| Formula | Space group | Method | Remark | Calculated band gap [eV] |
|---|---|---|---|---|
| Fe₄TiHf | F-43m, no. 216 | PBEsol | doubtful | 0.00 |
| CuNi₂Ta | Pmmm, no. 47 | HSE06 | - | 0.00 |